DFT results

Q: What does spin-polarised G0W0 from HSE06 give for MoTaO₅ in No. 15?
A: The margin from the conduction edge up to the lowest empty d level by G0W0 from HSE06 is 0.00 eV.

Q: What does spin-polarised G0W0 from HSE06 give for MnCuNaGeO₄ in No. 82 (start: HSE06)?
A: The margin from the conduction edge up to the lowest empty d level by G0W0 from HSE06 is 3.67 eV.